Relaxed structures from a DFT study of Nb on Si's site at the C core of the 90° Shockley partial in SiC (F-43m)

They can include metastable forms and reference structures, such as a clean host or a free molecule. Learned potentials proposed many of the starting structures, and made any amorphous part.

The defect in the dipole's cell (C288NbSi287, charge +1), relaxed in r2SCAN:
576
Lattice="15.0888 -15.1411 0.0158 16.9147 15.1411 -0.0209 0 0 12.3218" pbc="T T T"
Si 17.459 -12.286 0.011
C 8.447 -7.863 0.011
Si 15.612 -7.253 0.005
C 15.646 -5.362 0.005
C 20.922 -5.394 0.006
Si 22.693 -4.812 0.02
Si 6.6 -4.688 0.009
Si 17.432 -4.737 0.003
C 22.74 -2.925 0.018
C 27.825 -2.901 0.018
C 6.523 -2.8 0.005
C 12.198 -2.819 0
C 17.54 -2.846 0.002
Si 2.871 -2.194 0.011
Si 14.036 -2.195 0.003
C 2.61 -0.308 0.033
C 14.299 -0.312 0.004
Si 0.807 0.323 0.006
Si 6.049 0.36 0.017
C 16.284 2.212 -0.001
C 27.271 2.183 -0.001
Si 18.084 2.845 -0.006
Si 23.558 2.804 0.021
Si 12.826 2.898 0
C 18.157 4.735 0
C 23.554 4.715 0.008
C 12.869 4.764 0.006
Si 14.63 5.378 0.003
Si 19.952 5.358 0.001
Si 25.362 5.361 -0.006
C 9.34 7.236 -0.002
C 14.636 7.257 0.007
C 19.968 7.255 0
Si 11.103 7.847 0.021
Si 16.4 7.889 0
Si 21.755 7.897 0.002
C 11.075 9.715 0.049
C 16.36 9.777 -0.003
C 21.73 9.795 -0.006
Si 12.819 10.359 0.01
Si 18.125 10.411 -0.007
C 18.025 12.3 -0.014
Si 14.459 12.913 -0.012
Si 24.502 -2.368 0.144
Si 10.916 0.5 0.138
C 25.065 -0.557 0.465
Si 8.815 0.504 1.166
C 26.505 -0.482 1.333
C 9.411 -2.728 1.448
C 13.052 -12.928 1.545
Si 14.818 -12.291 1.549
C 14.74 -10.403 1.548
C 20.03 -10.372 1.531
Si 11.154 -9.769 1.548
Si 16.509 -9.772 1.547
C 11.141 -7.864 1.545
C 16.491 -7.886 1.545
C 21.774 -7.89 1.539
Si 18.26 -7.258 1.544
Si 12.939 -7.24 1.547
C 18.288 -5.377 1.544
C 7.551 -5.289 1.545
C 12.971 -5.343 1.547
Si 20.059 -4.774 1.547
Si 9.37 -4.652 1.507
Si 14.775 -4.726 1.546
C 20.14 -2.891 1.541
C 14.883 -2.834 1.548
Si 16.698 -2.204 1.54
Si 11.34 -2.148 1.527
C 22.187 -0.457 1.494
C 16.945 -0.317 1.527
Si 18.768 0.312 1.498
Si 30.168 0.32 1.513
C 3.259 2.227 1.533
C 13.652 2.22 1.541
C 18.972 2.199 1.527
C 8.45 2.316 1.466
Si 20.805 2.805 1.525
Si 26.32 2.818 1.535
Si 4.983 2.9 1.516
Si 10.202 2.944 1.525
Si 15.428 2.851 1.54
C 15.498 4.738 1.542
C 20.855 4.709 1.538
C 26.273 4.723 1.532
C 10.221 4.792 1.538
Si 6.697 5.394 1.508
Si 11.99 5.377 1.544
Si 17.276 5.37 1.539
C 17.291 7.261 1.54
C 22.67 7.263 1.544
Si 13.746 7.873 1.547
Si 19.071 7.893 1.538
C 13.709 9.753 1.55
C 19.039 9.789 1.535
Si 15.459 10.397 1.537
Si 20.819 10.435 1.534
C 15.361 12.285 1.525
Si 17.104 12.932 1.524
C 16.877 14.824 1.519
Si 23.544 -7.306 1.552
Si 7.548 -7.216 1.555
C 23.535 -5.456 1.562
Si 25.282 -4.85 1.628
C 3.821 -2.811 1.555
Si 21.911 -2.329 1.557
Si 26.938 -2.332 1.569
Si 5.608 -2.142 1.567
C 5.333 -0.257 1.613
C 11.76 -0.297 1.589
Si 3.478 0.343 1.564
Si 13.503 0.33 1.559
C 24.459 2.283 1.606
Si 22.656 5.348 1.554
C 11.989 7.241 1.556
C 25.237 -2.994 1.716
Nb 24.06 0.283 1.983
C 9.094 -0.276 2.894
Si 8.602 -2.101 3.021
C 29.262 -0.331 3.01
Si 21.354 0.247 3.045
Si 27.401 0.287 2.991
Si 7.579 2.942 3.015
C 7.58 4.796 3.043
C 15.713 -12.925 3.088
Si 17.465 -12.288 3.092
C 12.056 -10.411 3.087
C 17.395 -10.405 3.087
Si 13.841 -9.776 3.087
Si 19.15 -9.767 3.081
C 8.446 -7.867 3.094
C 13.826 -7.882 3.086
C 19.129 -7.895 3.084
Si 15.611 -7.255 3.086
Si 20.892 -7.288 3.082
Si 10.243 -7.216 3.083
C 15.646 -5.365 3.085
C 20.896 -5.431 3.088
C 10.259 -5.293 3.07
Si 22.66 -4.872 3.1
Si 12.084 -4.697 3.087
Si 17.43 -4.74 3.084
Si 6.652 -4.63 3.092
C 22.654 -3.046 3.105
C 27.836 -2.9 3.103
C 12.167 -2.801 3.096
C 17.534 -2.85 3.081
C 6.645 -2.666 3.091
Si 2.863 -2.197 3.088
Si 14.026 -2.189 3.091
Si 19.322 -2.236 3.079
C 2.618 -0.307 3.087
C 14.302 -0.306 3.111
C 19.559 -0.341 3.053
Si 0.819 0.324 3.07
Si 10.867 0.347 3.091
Si 16.108 0.325 3.085
C 21.691 2.142 3.08
C 11.018 2.236 3.06
C 16.292 2.213 3.077
C 27.245 2.181 3.055
C 5.822 2.349 3.068
Si 18.092 2.842 3.07
Si 29.045 2.833 3.06
Si 12.792 2.854 3.076
C 12.848 4.734 3.083
C 18.164 4.736 3.076
C 23.554 4.714 3.123
Si 9.343 5.392 3.074
Si 14.619 5.363 3.081
Si 19.959 5.36 3.078
Si 25.368 5.357 3.083
C 9.338 7.246 3.084
C 14.628 7.246 3.084
C 19.979 7.265 3.077
Si 11.106 7.839 3.102
Si 16.395 7.883 3.08
Si 21.771 7.913 3.082
C 11.087 9.694 3.129
C 16.356 9.772 3.076
C 21.761 9.834 3.074
Si 12.822 10.355 3.095
Si 18.122 10.408 3.073
C 18.02 12.297 3.064
Si 14.457 12.917 3.056
Si 6.013 0.499 3.215
Si 23.553 2.815 3.181
Si 24.334 -2.402 3.307
C 23.793 -0.612 3.929
Si 8.106 0.509 4.251
C 22.264 -0.524 4.465
C 8.439 2.318 4.55
C 13.038 -12.934 4.621
Si 14.812 -12.298 4.628
C 14.736 -10.408 4.628
C 20.029 -10.368 4.631
Si 11.155 -9.772 4.628
Si 16.506 -9.775 4.628
C 11.142 -7.867 4.621
C 16.488 -7.889 4.627
C 21.777 -7.888 4.623
Si 18.257 -7.261 4.624
Si 23.547 -7.297 4.64
Si 7.545 -7.22 4.636
Si 12.938 -7.244 4.625
C 18.283 -5.382 4.626
C 23.545 -5.442 4.649
C 7.549 -5.294 4.632
C 12.973 -5.349 4.622
Si 20.053 -4.781 4.627
Si 9.366 -4.656 4.623
Si 14.776 -4.729 4.624
C 20.121 -2.906 4.628
C 3.803 -2.83 4.622
C 14.886 -2.84 4.624
C 9.403 -2.731 4.619
Si 21.884 -2.356 4.633
Si 26.959 -2.283 4.64
Si 16.697 -2.206 4.622
Si 5.572 -2.143 4.628
C 26.723 -0.385 4.557
C 16.945 -0.32 4.619
Si 3.416 0.335 4.646
Si 13.439 0.34 4.647
Si 18.744 0.313 4.604
Si 30.151 0.314 4.573
C 3.253 2.228 4.622
C 13.64 2.221 4.62
C 18.961 2.202 4.61
Si 15.426 2.847 4.616
Si 20.786 2.815 4.618
Si 26.345 2.816 4.634
Si 4.979 2.906 4.62
Si 10.196 2.897 4.598
C 15.495 4.735 4.62
C 20.847 4.716 4.62
C 26.281 4.718 4.617
C 10.217 4.763 4.609
Si 6.699 5.392 4.595
Si 11.985 5.366 4.626
Si 17.276 5.366 4.617
Si 22.647 5.357 4.649
C 11.987 7.232 4.638
C 17.289 7.256 4.618
C 22.665 7.268 4.628
Si 13.746 7.865 4.627
Si 19.069 7.888 4.617
C 13.713 9.742 4.628
C 19.035 9.781 4.612
Si 15.459 10.396 4.615
Si 20.813 10.425 4.612
C 15.362 12.288 4.601
Si 17.106 12.932 4.601
C 16.882 14.825 4.582
Si 25.305 -4.851 4.692
Si 11.297 -2.151 4.651
C 5.16 -0.283 4.682
C 11.579 -0.268 4.694
C 24.561 2.133 4.725
C 25.289 -3.003 4.754
Si 24.992 0.241 5.021
C 7.824 -0.284 5.962
C 10.272 -5.324 6.15
Si 8.318 -2.135 6.093
C 19.62 -0.343 6.111
C 29.36 -0.338 6.127
Si 21.482 0.246 6.076
Si 27.572 0.263 6.091
C 21.689 2.148 6.136
C 5.874 2.254 6.145
Si 7.589 2.929 6.102
C 7.58 4.785 6.129
Si 9.345 5.379 6.149
C 18.025 12.3 6.145
Si 14.47 12.907 6.146
C 15.708 -12.926 6.17
Si 17.459 -12.286 6.172
C 12.055 -10.411 6.169
C 17.395 -10.399 6.168
Si 13.839 -9.775 6.17
Si 19.149 -9.747 6.163
C 8.443 -7.876 6.174
C 13.824 -7.881 6.167
C 19.137 -7.873 6.164
Si 15.609 -7.255 6.167
Si 20.906 -7.263 6.163
Si 10.243 -7.234 6.163
C 15.643 -5.364 6.167
C 20.927 -5.388 6.169
Si 22.701 -4.8 6.187
Si 6.599 -4.689 6.171
Si 12.091 -4.712 6.162
Si 17.429 -4.738 6.166
C 22.755 -2.911 6.191
C 27.845 -2.918 6.174
C 6.522 -2.801 6.166
C 12.196 -2.822 6.161
C 17.532 -2.848 6.164
Si 2.871 -2.194 6.171
Si 14.034 -2.197 6.164
Si 19.325 -2.228 6.159
C 2.611 -0.308 6.192
C 14.298 -0.314 6.164
Si 0.809 0.323 6.164
Si 16.095 0.323 6.152
Si 6.048 0.36 6.178
C 16.284 2.211 6.157
C 27.267 2.158 6.162
C 11.074 2.344 6.154
Si 18.084 2.843 6.153
Si 23.536 2.758 6.219
Si 29.047 2.835 6.153
Si 12.827 2.897 6.16
C 18.157 4.733 6.159
C 23.55 4.683 6.181
C 12.869 4.762 6.166
Si 25.353 5.339 6.162
Si 14.63 5.377 6.163
Si 19.951 5.355 6.162
C 9.341 7.234 6.16
C 14.636 7.256 6.166
C 19.967 7.253 6.16
Si 11.106 7.84 6.183
Si 16.4 7.888 6.16
Si 21.754 7.895 6.165
C 11.085 9.702 6.214
C 16.36 9.776 6.156
C 21.728 9.794 6.155
Si 12.827 10.35 6.17
Si 18.125 10.41 6.152
Si 24.525 -2.331 6.333
Si 10.916 0.499 6.299
C 25.079 -0.505 6.805
Si 8.815 0.503 7.326
C 26.599 -0.495 7.492
C 9.41 -2.73 7.609
C 8.45 2.316 7.627
C 13.053 -12.932 7.705
Si 14.817 -12.293 7.71
C 14.739 -10.405 7.708
C 20.031 -10.37 7.692
Si 11.134 -9.797 7.71
Si 16.508 -9.772 7.708
C 11.131 -7.882 7.706
C 16.492 -7.885 7.706
C 21.777 -7.888 7.699
Si 12.932 -7.25 7.708
Si 18.262 -7.255 7.705
Si 23.547 -7.303 7.712
Si 7.545 -7.223 7.716
C 23.544 -5.454 7.722
C 12.966 -5.35 7.708
C 18.291 -5.372 7.705
C 7.549 -5.292 7.706
Si 20.065 -4.761 7.707
Si 9.368 -4.656 7.668
Si 14.771 -4.729 7.708
C 20.146 -2.875 7.702
C 3.82 -2.81 7.715
C 14.878 -2.836 7.71
Si 21.919 -2.283 7.716
Si 26.968 -2.334 7.722
Si 16.692 -2.206 7.703
Si 5.607 -2.142 7.728
Si 11.339 -2.149 7.688
C 22.166 -0.39 7.659
C 16.934 -0.319 7.69
Si 3.477 0.343 7.725
Si 13.504 0.328 7.72
Si 18.752 0.31 7.665
Si 30.178 0.315 7.672
C 3.26 2.228 7.694
C 13.652 2.219 7.702
C 18.962 2.198 7.689
Si 26.271 2.735 7.707
Si 20.792 2.806 7.693
Si 4.983 2.901 7.677
Si 10.202 2.943 7.686
Si 15.429 2.85 7.701
C 15.498 4.737 7.703
C 20.848 4.71 7.7
C 26.244 4.672 7.695
C 10.222 4.791 7.7
Si 22.653 5.336 7.721
Si 6.698 5.396 7.669
Si 11.991 5.375 7.706
Si 17.276 5.369 7.7
C 11.991 7.237 7.719
C 17.29 7.26 7.701
C 22.667 7.257 7.705
Si 13.748 7.871 7.709
Si 19.07 7.893 7.699
C 13.713 9.749 7.712
C 19.038 9.789 7.696
Si 15.461 10.395 7.699
Si 20.818 10.435 7.694
C 15.368 12.282 7.687
Si 17.107 12.931 7.685
C 16.885 14.822 7.679
Si 25.292 -4.848 7.787
C 5.332 -0.257 7.774
C 11.76 -0.299 7.75
C 24.382 2.108 7.805
C 25.265 -3.003 7.875
Si 23.909 0.232 8.029
C 9.094 -0.276 9.054
Si 27.42 0.273 9.117
C 15.714 -12.926 9.249
C 12.053 -10.416 9.247
C 17.396 -10.404 9.247
Si 13.838 -9.778 9.247
Si 19.151 -9.764 9.242
C 13.825 -7.884 9.246
C 19.132 -7.892 9.244
Si 15.61 -7.256 9.246
Si 20.895 -7.282 9.241
Si 10.238 -7.223 9.242
C 15.646 -5.366 9.245
C 20.902 -5.423 9.246
C 10.257 -5.298 9.23
Si 12.082 -4.7 9.247
Si 17.43 -4.738 9.244
C 22.673 -3.029 9.249
C 17.534 -2.849 9.242
Si 19.321 -2.228 9.239
Si 8.601 -2.101 9.181
C 2.618 -0.306 9.25
C 19.548 -0.338 9.22
C 29.282 -0.333 9.173
Si 0.818 0.324 9.234
Si 16.105 0.324 9.25
Si 21.338 0.266 9.184
C 11.018 2.236 9.221
C 16.29 2.212 9.24
C 27.249 2.171 9.218
C 5.823 2.349 9.229
Si 18.089 2.842 9.234
Si 29.038 2.828 9.217
Si 7.579 2.943 9.175
Si 12.793 2.853 9.238
C 12.849 4.733 9.245
C 18.161 4.736 9.238
C 7.581 4.797 9.203
Si 25.354 5.34 9.24
Si 9.344 5.392 9.235
Si 14.62 5.363 9.244
Si 19.957 5.361 9.24
C 9.34 7.246 9.244
C 14.629 7.246 9.248
C 19.977 7.266 9.238
Si 16.395 7.884 9.242
Si 21.77 7.914 9.24
C 16.356 9.772 9.24
C 21.76 9.835 9.233
Si 18.121 10.408 9.235
C 18.02 12.297 9.227
Si 14.464 12.918 9.219
Si 17.465 -12.287 9.253
C 8.443 -7.876 9.253
Si 22.667 -4.858 9.252
Si 6.651 -4.63 9.252
C 27.847 -2.903 9.269
C 12.166 -2.803 9.258
C 6.644 -2.666 9.251
Si 2.863 -2.196 9.25
Si 14.024 -2.19 9.253
C 14.3 -0.307 9.275
Si 10.867 0.347 9.252
C 21.662 2.155 9.254
Si 23.529 2.77 9.326
C 23.547 4.69 9.28
Si 11.108 7.839 9.263
C 11.092 9.692 9.29
Si 12.826 10.355 9.258
Si 24.353 -2.361 9.415
Si 6.013 0.499 9.376
C 23.839 -0.523 9.867
Si 8.106 0.509 10.411
C 22.311 -0.513 10.566
C 26.743 -0.367 10.699
Si 30.145 0.314 10.736
C 8.44 2.318 10.71
C 16.878 14.826 10.75
C 13.038 -12.933 10.782
Si 14.812 -12.297 10.788
C 14.737 -10.407 10.788
C 20.03 -10.367 10.791
Si 11.156 -9.769 10.786
Si 16.507 -9.774 10.787
C 11.143 -7.865 10.782
C 16.489 -7.888 10.787
C 21.778 -7.887 10.782
Si 18.259 -7.259 10.784
Si 23.547 -7.295 10.798
Si 7.544 -7.219 10.792
Si 12.939 -7.242 10.785
C 18.286 -5.379 10.785
C 23.543 -5.439 10.804
C 7.549 -5.293 10.791
C 12.974 -5.348 10.783
Si 20.057 -4.776 10.783
Si 25.299 -4.84 10.839
Si 9.366 -4.656 10.782
Si 14.777 -4.728 10.785
C 20.133 -2.899 10.781
C 3.803 -2.829 10.784
C 14.888 -2.839 10.786
C 9.403 -2.73 10.78
Si 21.9 -2.343 10.767
Si 26.953 -2.27 10.792
Si 11.297 -2.151 10.812
Si 16.699 -2.205 10.783
Si 5.573 -2.143 10.789
C 5.16 -0.282 10.843
C 16.946 -0.319 10.785
Si 3.416 0.335 10.808
Si 13.439 0.34 10.81
Si 18.748 0.315 10.766
C 3.253 2.228 10.783
C 13.64 2.221 10.783
C 18.956 2.204 10.779
Si 15.425 2.848 10.779
Si 20.78 2.821 10.778
Si 26.348 2.826 10.783
Si 4.979 2.906 10.781
Si 10.196 2.898 10.759
C 15.495 4.735 10.783
C 20.844 4.721 10.785
C 26.283 4.725 10.776
C 10.217 4.764 10.77
Si 6.699 5.393 10.754
Si 11.985 5.367 10.788
Si 17.275 5.367 10.779
Si 22.646 5.361 10.795
C 11.987 7.234 10.801
C 17.29 7.257 10.781
C 22.664 7.272 10.784
Si 13.746 7.868 10.79
Si 19.069 7.888 10.779
C 13.711 9.746 10.794
C 19.035 9.782 10.774
Si 15.459 10.398 10.78
Si 20.813 10.426 10.773
C 15.36 12.291 10.77
Si 17.104 12.933 10.766
C 25.273 -2.987 10.887
C 11.579 -0.268 10.856
C 24.565 2.152 10.874
Si 24.994 0.273 11.034
C 7.824 -0.283 12.122
Si 21.532 0.25 12.202
Si 27.545 0.293 12.246
C 15.708 -12.925 12.331
C 12.061 -10.402 12.329
C 17.395 -10.399 12.329
Si 13.845 -9.77 12.329
Si 19.148 -9.748 12.324
C 13.827 -7.877 12.327
C 19.135 -7.875 12.325
Si 20.904 -7.267 12.322
Si 10.248 -7.225 12.322
C 10.275 -5.318 12.31
Si 12.094 -4.708 12.323
Si 19.337 -2.23 12.315
Si 8.319 -2.135 12.254
C 19.65 -0.341 12.268
C 29.333 -0.331 12.298
Si 16.097 0.324 12.315
C 21.712 2.153 12.297
C 5.874 2.254 12.305
C 11.074 2.345 12.315
Si 29.056 2.845 12.31
Si 7.589 2.93 12.263
C 7.58 4.785 12.289
Si 9.345 5.381 12.309
